Computed values

According to LAK on r²SCAN geometries, an O atom (of a hydroxyl; neighbours Zn at 2.05 Å (which has 4 O), In at 2.22 Å (5 O), In at 2.25 Å (6 O); H at 0.966 Å; 0.97 Å from the defect) at interstitial H (charge +1; as a hydroxyl; nearest metals Zn at 2.5 Å, In at 2.8 Å, In at 2.8 Å, Ga at 3.0 Å and In at 3.1 Å) in a-InGaZnO4 (cooling rate 270 K/ps) (remark: such values missed their lab check; a learned potential made the glass) has a ¹⁷O quadrupole coupling C_Q (eQV_zz/h) of -6.69 MHz and an electric-field-gradient (EFG) asymmetry η of 0.21.

At the a collision-limit estimate on ωB97M-V//PBE0-D3(BJ) level, the gas-phase reaction [BaI2]2 → 2 BaI2 (remark: not checked against measurements) shows a log₁₀ of the upper-bound high-pressure-limit rate coefficient in s⁻¹ at 200 °C of -4.8, a log₁₀ of the upper-bound high-pressure-limit rate coefficient in s⁻¹ at 300 °C of -0.4 and a log₁₀ of the upper-bound high-pressure-limit rate coefficient in s⁻¹ at 400 °C of 2.6.

At the r²SCAN+rVV10 level, Ag(111) slab, initially bare, with Cl surface coverage of 10.4 atoms per square nanometre (0.86 nm² cell) (remark: a rebuilt layer, which a real surface needn't reach) shows an average Bader charge of added Cl bonded to 4 Ag, at least one of which lies more than 0.6 Å above it of -0.56 e and a mean Cl–Ag bond distance for added Cl coordinated to 4 Ag and lying more than 0.6 Å below at least one of them of 2.718 Å.

According to a collision-limit estimate on ωB97M(2)//PBE0-D3(BJ), the gas-phase reaction Zn(OAc)2 → Zn(OAc) + OAc (remark: not checked against measurements) has a log₁₀ of the upper-bound high-pressure-limit rate coefficient in s⁻¹ at 200 °C of -28.5, a log₁₀ of the upper-bound high-pressure-limit rate coefficient in s⁻¹ at 300 °C of -20.0 and a log₁₀ of the upper-bound high-pressure-limit rate coefficient in s⁻¹ at 400 °C of -14.1.

At the r²SCAN+rVV10//rev-vdW-DF2 level, NH(a) → H(a) + N(a) on the Rh(111) surface predosed with carbon to a coverage of 4.0 atoms/nm² (1.01 nm² cell) (remark: not checked against measurements; the layer rearranges into a higher form than its reference, and a lower one may exist; the slab's lower magnetic state isn't used) shows a reaction energy relative to isolated adsorbed species, without coadsorbate interactions of 0.31 eV.

At the r²SCAN+rVV10 level, the band of the bend of OH bonded to Ge (the lower in wavenumber of 2 such; one mode per cell) at the reacting site after the step O-H* + HfCl4 → O-HfCl3* + HCl on Ge(100)-(2×1), with one OH and one H on each dimer, and every OH on the same side of the row (1.3 nm² cell) (remark: the product may have lower forms) shows a harmonic vibrational frequency of 914 cm-1 and a harmonic vibrational frequency upon H-to-D isotopic substitution of 681 cm-1.

At the HSE06 on r²SCAN geometries level, an In atom (neighbours O at 2.14, 2.14, 2.17, 2.18 and 2.23 Å; nearest metal Zn at 2.88 Å; 4.31 Å from the defect) at an O vacancy holding one H (charge 0; as H on metal; the missing O was bonded to 2 In, 1 Ga and 1 Zn; nearest metals In at 1.7 Å, Zn at 1.9 Å, Ga at 2.5 Å, In at 2.7 Å and Zn at 3.9 Å) in amorphous phase of In-Ga-Zn-O with 1:2:1 cation stoichiometry (remark: a learned potential made the glass; this form is never the stable one in HSE06) shows a l = 0 component of the spin population in the atom's PAW augmentation sphere of 0.003 electrons, a p contribution to the atom's net spin in its projector augmented-wave (PAW) sphere of -0.001 electrons and a d-orbital spin population in the atom's PAW sphere of 0.001 electrons.

According to binary-encounter-Bethe (BEB) theory on Hartree-Fock orbitals with an ωB97M-V threshold, gaseous Sn(allyl) (name: (allyl)tin) (remark: not checked against measurements) has a σ_ion (total, electron impact, 8 eV) of 0.610 Å², a σ_ion (total, electron impact, 10 eV) of 1.64 Å², a σ_ion (total, electron impact, 12 eV) of 2.96 Å², a σ_ion (total, electron impact, 15 eV) of 4.56 Å², a σ_ion (total, electron impact, 20 eV) of 7.13 Å² and a σ_ion (total, electron impact, 30 eV) of 10.4 Å².

According to harmonic transition-state theory on r²SCAN+rVV10//rev-vdW-DF2, the reaction CH2NC* → CHNC* + H* on Ir(111) (remark: the same calculation in rev-vdW-DF2 missed its lab check on barriers) has a log10(kf/s⁻¹) at 200 °C of 5.7, a log10(kf/s⁻¹) at 300 °C of 6.8, a log10(kf/s⁻¹) at 400 °C of 7.5 and a log10 of the backward rate constant in site⁻¹ s⁻¹ at 300 °C and unit coverages of 6.8.

According to HSE06 (partly with r²SCAN force constants) + T-matrix and Boltzmann transport, titanium substituting for gallium in corundum-type Ga2O3 (charge +1, no free-carrier scattering, 1e20 defects/cm³, averaged over directions) (remark: the same calculation in r2SCAN missed its lab check on dopants that give free carriers; the defect's scattering is probably a little low) has a phonon thermal conductivity at 300 K with defect-induced force-constant changes but no mass difference of 14.3 W/m-K.

At the r2SCAN level, B2V3 (space group P4/mbm, no. 127) (remark: not checked against measurements) shows an a-axis Drude plasma energy squared of 13.4 eV² and a ħ²ω_p² (Drude, E ∥ c) of 23.2 eV².

According to r²SCAN+rVV10, a short-circuited WSi2(110)/wurtzite AlN(0001)/WSi2(110) capacitor (8 cation planes thick, tetragonal WSi2 strained to fit the film, abrupt single-domain model) (remark: not checked against measurements; an electrode reconstructed) has an out-of-plane electric field Ez inside the film (negative if antiparallel to P) of 1.8 MV/cm.